{"compound": "monoclinic ZrO2", "space_group": "P2_1/c, no. 14", "system": "Mn substitutional on Zr, charge -1, spin 2, about C1 symmetry, nucleus: Zr with 7 O at 2.05 to 2.28 Å, 3.13 Å from the atom with the most spin", "method": "r2SCAN on HSE06 geometries", "remark": "hardly checked against measurements for such a metal; the isotropic part lacks core polarization; in a test radical the isotropic part was over 25% off the all-electron value", "⁹¹Zr anisotropic hyperfine coupling constant b (A∥ = a + 2b) [MHz]": -0.43}